Simulation summary

When hexagonal In2GaAlSe6 (space group P-6m2, No. 187) is calculated with PBE, the energy of formation is -0.47 eV per atom.